First-principles data

perovskite SrTiO3 with 1 Zr for Ti in 4 formula units, stress-free, space group P1 by DFT (PBEsol) (remark: not checked against measurements) → softest optical mode frequency at Γ (20 atoms per cell, LO-TO splitting not included) 31 cm⁻¹, highest long-wavelength optical phonon frequency (20-atom cell, no longitudinal-transverse splitting) 816 cm⁻¹
perovskite-type SrHfO₃ in which aluminum replaces 1 of the hafnium atoms and fluorine replaces 1 of the oxygen atoms in 8 formula units, minimum-energy configuration among those examined, symmetry P1, at zero applied stress by DFT (PBEsol) (remark: not checked against measurements) → softest optical mode frequency at Γ (40 atoms per cell, LO-TO splitting not included) 63 cm⁻¹, highest long-wavelength optical phonon frequency (40-atom cell, no longitudinal-transverse splitting) 826 cm⁻¹
perovskite SrTiO3 with 2 Ta for Ti and 1 Sr vacancy in 4 formula units, lowest arrangement found, stress-free, space group C2 by DFT (PBEsol) (remark: not checked against measurements) → softest optical mode frequency at Γ (19 atoms per cell, LO-TO splitting not included) 28 cm⁻¹, highest long-wavelength optical phonon frequency (19-atom cell, no longitudinal-transverse splitting) 888 cm⁻¹
TiO₂ (rutile), (111) film strained 25% of the way to the lattice of RuO2, space group Imma by DFT (PBEsol) (remark: not checked against measurements) → softest optical mode frequency at Γ (24 atoms per cell, LO-TO splitting not included) 18 cm⁻¹, highest long-wavelength optical phonon frequency (24-atom cell, no longitudinal-transverse splitting) 801 cm⁻¹
TiO₂ (rutile), (111) film strained 50% of the way to the lattice of RhO2, space group Imma by DFT (PBEsol) (remark: not checked against measurements) → softest optical mode frequency at Γ (24 atoms per cell, LO-TO splitting not included) 21 cm⁻¹, highest long-wavelength optical phonon frequency (24-atom cell, no longitudinal-transverse splitting) 809 cm⁻¹
MgO/CaO superlattice (rock salt, (110) orientation), 1 cation layers alternating with 1, no applied stress, P4/mmm space group by DFT (PBEsol) (remark: not checked against measurements) → softest optical mode frequency at Γ (8 atoms per cell, LO-TO splitting not included) 116 cm⁻¹, highest long-wavelength optical phonon frequency (8-atom cell, no longitudinal-transverse splitting) 500 cm⁻¹
MgO:Be (rock salt, 1 Be_Mg in 16 f.u.), fully optimized at 0 GPa, R3m space group by DFT (PBEsol) (remark: not checked against measurements) → softest optical mode frequency at Γ (32 atoms per cell, LO-TO splitting not included) 193 cm⁻¹, highest long-wavelength optical phonon frequency (32-atom cell, no longitudinal-transverse splitting) 686 cm⁻¹
rutile TiO₂ with 2 Al_Ti and 1 V_O per 8-f.u. cell, (100) film, biaxial strain ε = -1%, minimum-energy configuration among those sampled, P1 by DFT (PBEsol) (remark: not checked against measurements) → softest optical mode frequency at Γ (23 atoms per cell, LO-TO splitting not included) 99 cm⁻¹, highest long-wavelength optical phonon frequency (23-atom cell, no longitudinal-transverse splitting) 858 cm⁻¹